According to ωB97X-D3(BJ), gaseous IrCp(C4H6) (name: (butadiene)(cyclopentadienyl)iridium) has a ZPE of 4.767 eV.